When Rh(acac)(cod) adsorbed on Rh(211) precovered with 4.5 Si per nm² (1.78 nm² cell, acac: acetylacetonate, cod: 1,5-cyclooctadiene) is calculated with r2SCAN+rVV10//rev-vdW-DF2 (remark: the same calculation in rev-vdW-DF2 missed its lab check on clean surfaces; the clean surface was searched harder than the layer; the slab's lower magnetic state isn't used; it binds differently on the clean surface), the ΔΔE_ads vs. clean surface (positive = weaker binding) is 0.24 eV.
We ran optB88-vdW//rev-vdW-DF2 on Mo((CH3)3CN)2Cl2 adsorbed on Mo(110) precovered with 14.3 Al per nm² (1.75 nm² cell) (remark: the same calculation in rev-vdW-DF2 missed its lab check on clean surfaces; an adsorbed state may be short-lived; it may split as it lands; the clean surface was searched harder than the layer) and found that its ΔΔE_ads vs. clean surface (positive = weaker binding) is 2.81 eV.
When RuO₄ on CO-precovered Ru(0001) (5.9 CO/nm²) (1.02 nm² cell) is calculated with optB88-vdW//rev-vdW-DF2 (remark: the same calculation in rev-vdW-DF2 missed its lab check on clean surfaces; an adsorbed state may be short-lived; it may split as it lands; a ligand has nearly left the adsorbed molecule), the ΔΔE_ads vs. clean surface (positive = weaker binding) is 0.73 eV.
We ran r2SCAN+rVV10//rev-vdW-DF2 on atomic H adsorbed on Si-terminated CoSi2(111) precovered with 3.4 acac per nm² (1.49 nm² cell, acac: acetylacetonate) (remark: the same calculation in rev-vdW-DF2 missed its lab check on clean surfaces; the surface itself rearranges; the layer rearranges into a lower form than its reference; the clean surface's cell may differ in width) and found that its ΔΔE_ads vs. clean surface (positive = weaker binding) is 0.16 eV.
We ran RPBE//rev-vdW-DF2 on BH₂ on the Ir(111) surface at a hexafluoroacetylacetonate precoverage of 1.9 nm⁻² (1.61 nm² cell, hfac: hexafluoroacetylacetonate) (remark: the same calculation in rev-vdW-DF2 missed its lab check on clean surfaces; the clean surface's cell may differ in width) and found that its ΔΔE_ads vs. clean surface (positive = weaker binding) is 0.22 eV.
We ran optB88-vdW//rev-vdW-DF2 on N(CH₃)₂-precovered (3.7 nm⁻²), Si-terminated Mo₃Si(110) with adsorbed MoO₂Br₂ (1.35 nm² cell) (remark: the same calculation in rev-vdW-DF2 missed its lab check on clean surfaces; the layer rearranges into a higher form than its reference, and a lower one may exist; it may split as it lands; the search may have missed a lower arrangement of the layer) and found that its ΔΔE_ads vs. clean surface (positive = weaker binding) is 0.72 eV.
We ran optB88-vdW//rev-vdW-DF2 on SiH3SiH2 adsorbed on Ni/Si-terminated NiSi(111) precovered with 1.9 dmap per nm² (1.54 nm² cell, dmap: 1-dimethylamino-2-propoxide) (remark: the same calculation in rev-vdW-DF2 missed its lab check on clean surfaces; the layer has a lower arrangement that the search missed; the clean surface's cell may differ in width) and found that its ΔΔE_ads vs. clean surface (positive = weaker binding) is 0.11 eV.
When SiHI₂ on Si-precovered (13.7 nm⁻²), Si-terminated NbSi₂(101̄2) (1.53 nm² cell) is calculated with optB88-vdW//rev-vdW-DF2 (remark: the same calculation in rev-vdW-DF2 missed its lab check on clean surfaces; an adsorbed state may be short-lived; the layer has a lower arrangement that the search missed), the ΔΔE_ads vs. clean surface (positive = weaker binding) is 0.05 eV.
When SiH2I2 adsorbed on Ru/Si-terminated CsCl-type RuSi(110) precovered with 16.5 Ru per nm² (0.97 nm² cell) is calculated with RPBE//rev-vdW-DF2 (remark: the same calculation in rev-vdW-DF2 missed its lab check on clean surfaces; the program warned about an electronic state; an adsorbed state may be short-lived; it may split as it lands; it binds differently on the clean surface), the ΔΔE_ads vs. clean surface (positive = weaker binding) is 0.46 eV.
When Ti(N(CH3)2)2Cl2 adsorbed on Si-terminated C54-TiSi2(111) precovered with 5.1 I per nm² (1.36 nm² cell) is calculated with r2SCAN+rVV10//rev-vdW-DF2 (remark: the same calculation in rev-vdW-DF2 missed its lab check on clean surfaces; it binds differently on the clean surface), the ΔΔE_ads vs. clean surface (positive = weaker binding) is 1.17 eV.
When the WOCl₃/WSi₂(112) adsorption system (tetragonal phase, Si-terminated, 14.5 Si/nm² preadsorbed) (1.24 nm² cell) is calculated with rev-vdW-DF2 (remark: this method missed its lab check on clean surfaces; the surface itself rearranges; the layer rearranges into a lower form than its reference; an adsorbed state may be short-lived; the search may have missed a lower arrangement of the layer), the ΔΔE_ads vs. clean surface (positive = weaker binding) is 0.45 eV.
We ran RPBE//rev-vdW-DF2 on Al(C₂H₅)₃ adsorbed on Al-terminated θ-CuAl₂(001) precovered with 1.1 hfac per nm² (1.83 nm² cell, hfac: hexafluoroacetylacetonate) (remark: the same calculation in rev-vdW-DF2 missed its lab check on clean surfaces; the surface itself rearranges; the clean surface's cell may differ in width) and found that its ΔΔE_ads vs. clean surface (positive = weaker binding) is 0.44 eV.
When Co(CH₂CHCH₂)(CO)₃ adsorbed on the CH₃-precovered (5.1 nm⁻²), Co/Si-terminated CoSi(100) surface (1.56 nm² cell) is calculated with optB88-vdW//rev-vdW-DF2 (remark: the same calculation in rev-vdW-DF2 missed its lab check on clean surfaces; an adsorbed state may be short-lived), the ΔΔE_ads vs. clean surface (positive = weaker binding) is 0.55 eV.
When atomic Cl adsorbed on Si-terminated tetragonal MoSi2(112) precovered with 3.6 (Cp) per nm² (1.65 nm² cell) is calculated with rev-vdW-DF2 (remark: this method missed its lab check on clean surfaces; the search may have missed a lower arrangement of the layer; the clean surface's cell may differ in width), the ΔΔE_ads vs. clean surface (positive = weaker binding) is 0.35 eV.